Simulation summary

Task: estimate the HSE06 hybrid DFT result for wurtzite AlN alloyed with Zn and Ti at 25% and 25% of the cation sites, respectively (zero external stress, random alloy modelled by one Al24Zn12Ti12N48 SQS) (remark: not checked against measurements).
Answer: lattice constant a 3.197 angstrom and unit-cell edge c 5.063 angstrom

Q: What does DFT (PBEsol) give for scandium-doped wurtzite GaN (25% of cation sites) ((0001)-oriented film at +3% epitaxial strain, biaxial, one Ga36Sc12N48 special quasirandom structure, uniform switching through the hexagonal layered (h-BN-type) phase) (remark: not checked against measurements)?
A: The polarization switching barrier is 219.6 meV per formula unit and the ΔE between final and initial polarization states, E_final − E_initial, with dopants kept on their original sites is 2.3 meV per formula unit.

Task: estimate the r2SCAN+rVV10 result for CF4 adsorbed on OH-terminated amorphous InGaZnO4 (6.9 OH nm⁻²) (non-dissociative adsorption, θ = 0.86 nm⁻²) (remark: one small patch, and a learned potential made the glass; the surface is metastable, as it has a lower form).
Answer: shortest nonbonded F···Ga distance between adsorbate F and surface Ga 2.83 angstrom and largest change in C–F bond distance upon adsorption -0.011 angstrom

Task: estimate the ωB97M-V//ωB97X-D3(BJ) result for the gas-phase dissociative ionization e⁻ + FeCp2 → FeCp⁺ + Cp + 2 e⁻ (remark: not checked against measurements).
Answer: thermodynamic threshold energy at 0 K 10.75 eV

Task: estimate the r2SCAN meta-GGA result for a Ga vacancy with added 2 H near the interface of amorphous SiO2 on amorphous InGaZnO4 (model 2) (z = 2.4 Å into amorphous InGaZnO4, with z = 0 at interface 1) (remark: one site in one model; includes a wider rearrangement of the stack; the defect moves or rebonds away from this site; not checked against measurements).
Answer: energy required to remove 2 H as free atoms, with the charge staying at +1 8.31 eV

Q: What does r2SCAN meta-GGA give for Zr_B at the ISF on the (111) plane in boron nitride (space group F-43m, cubic) (charge state +1) (remark: not checked against measurements)?
A: The dopant segregation energy at the site closest to the fault plane, taken from the side of the polar fault with the lower dopant energy, negative values meaning segregation is favored is -0.749 eV.

Q: What does scalar-relativistic CCSD(T) give for an isolated pair of neutral Cl atoms (lowest electronic state found, classical scattering by the repulsive part of the potential, by centre-of-mass energy) (remark: not checked against measurements; less sure, as one determinant describes the pair poorly)?
A: The MTCS at 3000 eV is 0.357 Å².

Task: estimate the r2SCAN on HSE06 geometries result for the vacancy–H complex (V_O–H_i) in quartz (silicon(IV) oxide) (space group P3221, trigonal) (charge 0, spin 1/2, about C1 symmetry, nucleus: O with 2 Si at 1.62 to 1.63 Å, 1.63 Å from the atom with the most spin) (remark: this charge is never the stable one; in a test radical the isotropic part was over 25% off the all-electron value).
Answer: isotropic hyperfine interaction with the oxygen-17 nucleus -57.3 MHz and axial component of the ¹⁷O hyperfine tensor, (A∥ − A_iso)/2 -11.5 MHz

Task: estimate the r2SCAN+rVV10 result for a C atom (bonded to 2 H and 2 C; one of 4 alike) of gaseous (1,5-cyclooctadiene)dimethylplatinum (PtMe2(cod)) (free molecule).
Answer: C-H bond distance 1.09 angstrom, shortest C-C bond distance 1.51 angstrom and maximum bond distance r_max(C–C) 1.54 angstrom

Q: What does HSE06 on r2SCAN+rVV10 geometries give for P42/nmc-phase Hf0.5Zr0.5O2 whose cation sites are 6.25% Gd and whose O sites are 1.56% vacant, the vacancies compensating the dopant (lattice-matched to the polar phase's (111) plane under -1% biaxial strain, own minimum-energy orientation, cation disorder from a single Hf15Zr15Gd2O63 SQS) (remark: the same calculation in r2SCAN+rVV10 missed its lab check)?
A: The ΔE vs. polar Pca21 film is 11.1 meV per formula unit.

Q: What does r2SCAN with semicore states give for an O atom (bonded to 3 Zn at 1.86 to 1.96 Å) in a-In-Zn-O (cation ratio In:Zn = 1:3) (pristine, quenched model 4) (remark: such values missed their lab check; a learned potential made the glass)?
A: The ¹⁷O NMR quadrupolar coupling parameter C_Q is 4.55 MHz.

Task: estimate the DFT (PBEsol) result for interstitial F at the 1/2⟨110⟩ edge dislocation in Al (space group Fm-3m) (Burgers vector 1/2⟨110⟩, line along ⟨112⟩, glide plane (111), one defect per 9.8 Å of line).
Answer: shortest interatomic distance to F at the core 1.84 angstrom, Löwdin atomic charge of F at the dislocation core -0.42 e, separation between the most favourable binding site and the centre of the dislocation core 1.0 angstrom and Voronoi excess volume of its most favourable core site before segregation 4.2 %

Task: estimate the ωB97M(2)//PBE0-D3(BJ) result for the gas-phase reaction SiHCl3 + HF → SiFCl3 + H2.
Answer: enthalpy change of the reaction at 298 K -124.5 kJ mol⁻¹

Task: estimate the ωB97M-V/SMD//B3LYP-D4 with 12 explicit outer waters result for the aqueous half-reaction [Co(NH3)4(H2O)2]³⁺ + e⁻ ⇌ [Co(NH3)4(H2O)2]²⁺ (remark: the method's mean absolute error on like measurements is 0.19 V).
Answer: standard reduction potential on the SHE scale 0.80 V

Q: What does HSE06 on r2SCAN+rVV10 geometries give for polar orthorhombic (Pca21) Hf0.5Zr0.5O2 with Ge on 6.25% of the cation sites (clamped to the polar phase's (111) plane at -2% biaxial strain, in its own lowest orientation, one quasi-random Hf15Zr15Ge2O64 cell) (remark: not checked against measurements)?
A: The ΔE vs. polar Pca21 film is 0.0 meV per formula unit.

Q: What does ωB97M-V/SMD//B3LYP-D4 with 12 explicit outer waters give for the aqueous equilibrium [Ba(H2O)9]²⁺ + C6H5O7³⁻ ⇌ [Ba(C6H5O7)(H2O)5]⁻ + 4 H2O (ligand, in any protonation state: citrate) (remark: this method missed its lab check; the method's mean absolute error on like measurements is 1.8 log units)?
A: The log₁₀ K_bind (25 °C) is 2.8 and the standard Gibbs free energy of reaction at 25 °C is -16.2 kJ mol⁻¹.

Task: estimate the HSE06 hybrid DFT result for Li2CdPb (space group Fm-3m, cubic) (crystal structure from r2SCAN).
Answer: ballistic conductance per unit area across the (001) plane 0.589 ×10¹⁵ S/m², ballistic conductance per unit area across the (110) plane 0.645 ×10¹⁵ S/m² and ballistic conductance per unit area across the (111) plane 0.654 ×10¹⁵ S/m²

Task: estimate the r2SCAN+rVV10 result for the •Ga≡As3 defect near the HfO2/GaAs(110) interface (1.0 Å into the GaAs from interface 2, the lower (110) face of GaAs against HfO2, total charge 0, reaction: Ga• + H2 → Ga-H + H) (remark: one path at one site in one model; the released atom ends up bonded, not free; not checked against measurements).
Answer: formation energy of the initial state from the neutral dangling bond and gas-phase H2 0.19 eV, TS energy referenced to the separated reactants, neutral dangling bond and gas-phase H2 0.72 eV, final-state energy on the reaction path, measured from the unreacted neutral dangling bond and isolated H2 0.16 eV and E(separated products) − E(separated reactants) 1.54 eV

Task: estimate the r2SCAN meta-GGA result for an O vacancy (charge +1; the missing O was bonded to 4 Zn; nearest metals Zn at 1.7 Å, Zn at 2.1 Å, Zn at 2.1 Å, Zn at 2.6 Å and Zn at 3.2 Å) in a-Ga-Zn-O (cation ratio Ga:Zn = 1:2) (remark: not checked against measurements; a learned potential made the glass; this form is never the stable one in HSE06).
Answer: standard deviation σ of the entire In, Ga and H hyperfine pattern in ESR 5.1 mT, standard deviation of the full EPR spectrum due to In, Ga and H hyperfine splittings excluding the largest-contributing nucleus 2.0 mT and spin PR (fraction of the ~160-atom supercell) 0.071

Q: What does r2SCAN+rVV10 give for the reaction H* + H* → H2(g) (recombinative desorption) at two top atoms that surface each other across a trough (Ga-H and N-H) on otherwise uncovered (10-10) surface of GaN (periodic surface cell, 1.32 nm²) (remark: not checked against measurements)?
A: The reaction energy to the separated products is 1.44 eV, the ΔEr to the adsorbed product state, prior to desorption is 1.28 eV and the product desorption energy is 0.17 eV.

Q: What does PBE0-D3(BJ) give for the gas-phase reaction InBr3(PH3) → InBr3 + PH3?
A: The length of the In-P bond to the dissociating ligand before dissociation is 2.710 angstrom, the summed Wiberg-Mayer bond order to the departing ligand is 0.49, the relaxed force constant of the cleaved bond, before cleavage is 54 N/m, the Σq_Bader over the atoms of the leaving ligand, reactant state is 0.19 e and the non-ZPE-corrected dissociation energy to fragments in their unrelaxed geometries is 92 kJ mol⁻¹.

Task: estimate the HSE06 hybrid DFT result for Zn at the Ga position (ZnGa) in β-gallia (charge 0, spin 1/2, on the Ga site with 4 O at a mean 1.84 Å, about Cs symmetry, nucleus: Ga with 4 O at 1.83 to 1.87 Å, 4.43 Å from the atom with the most spin, mean of 2 alike) (remark: the isotropic part lacks core polarization).
Answer: gallium-69 contact hyperfine constant -3.19 MHz and ⁶⁹Ga anisotropic hyperfine parameter b (A∥ = a + 2b) 0.76 MHz

Q: What does ωB97X-D3(BJ) give for gaseous ZnEt2(SMe2) (name: (dimethyl sulfide)diethylzinc)?
A: The net Hirshfeld charge on the Zn atom is 0.40 e, the Hirshfeld charge of each ethyl fragment is -0.28 e and the Hirshfeld charge on the dimethyl sulfide ligand is 0.16 e.

Task: estimate the RPBE on r2SCAN+rVV10 geometries result for Cs adatom on free-standing 1H-WS2 monolayer with a W monovacancy (remark: the same calculation in r2SCAN+rVV10 missed its lab check).
Answer: −ΔE_ads at the most stable site, relative to the free atom 2.78 eV, ETS − E_free atom for penetration through the sheet 3.80 eV, energy change from an adatom on the pristine sheet to the most stable site -1.89 eV and transition-state energy for passing through the sheet, relative to an adatom on the pristine sheet 4.69 eV